Calculated properties

Calculations on the antipolar Pbca phase of HfO2 with 6.25% of the cations replaced by Y, another 3.12% by Si and 1.56% of the O atoms removed for charge compensation (zero stress, one Hf29Y2SiO63 special quasirandom structure (SQS)) with r2SCAN+rVV10 (remark: not checked against measurements) yield an energy difference from the polar Pca2_1 phase, E − E(Pca2_1) of -10.4 meV per formula unit.
Calculations on Pbca-phase HfO2:Sn (Sn on 6.25% of cation sites) containing uncompensated vacancies on 3.12% of O sites (zero stress, one Hf30Sn2O62 special quasirandom structure (SQS)) with HSE06 on r2SCAN+rVV10 geometries (remark: not checked against measurements) yield an energy difference from the polar Pca2_1 phase, E − E(Pca2_1) of -6.8 meV per formula unit.
Calculations on tetragonal (P42/nmc) Hf0.5Zr0.5O2 with La on 12.5% of the cation sites and Nb on 12.5% of the cation sites (stress-free, one quasi-random Hf12Zr12La4Nb4O64 cell) with r2SCAN+rVV10 (remark: this method missed its lab check) yield an energy difference from the polar Pca2_1 phase, E − E(Pca2_1) of -39.3 meV per formula unit.
With LDA, we obtain for Ce-doped m-Hf0.5Zr0.5O2 (P21/c), 12.5 cat% Ce (zero stress, one Hf14Zr14Ce4O64 special quasirandom structure (SQS)) (remark: not checked against measurements) an energy difference from the polar Pca2_1 phase, E − E(Pca2_1) of -14.6 meV per formula unit.